DFT results

Compound, Symmetry, System, Theory, Lowest Γ-point optical phonon frequency from a machine-learned potential (negative if imaginary) [cm-1], MLIP highest zone-center phonon frequency without the non-analytical correction [cm-1], "Lowest vibrational wavenumber among modes that double the unit cell (machine-learned force field, negative when imaginary) [cm-1]", "Frequency of the most unstable phonon mode with a machine-learned interatomic potential (negative, or 0 if all modes are stable) [cm-1]", Highest phonon frequency from a machine-learned interatomic potential [cm-1], ⟨ωph⟩ (ML potential) [cm-1]
RePbO₄F, P1̄, -, "a learned potential, harmonic, on a structure that the potential relaxed and DFT didn't", 27, 1003, 0, 0, 1011, 328
InNi₃GeSi, P6̄m2, element: In, "a learned potential, harmonic, on a structure that the potential relaxed and DFT didn't", 65, 375, 56, 0, 401, 194